DFT results

Calculations on the reaction BH3(g) + Cl* → BH2* + HCl(g) (exchange with a surface group; the two bonds swap partners) at a surface Ge atom on Cl-covered Ge(111) (1.25 nm² slab cell) with r2SCAN+rVV10 yield a TS distance between the B and Ge atoms that become bonded of 2.26 Å, a TS distance between the H and Cl atoms that become bonded of 1.86 Å, a d(B–H) at the TS (bond cleaved) of 1.40 Å, a d(Ge–Cl) at the TS (bond cleaved) of 2.89 Å and a lower bound on the TS imaginary frequency of 824 cm-1.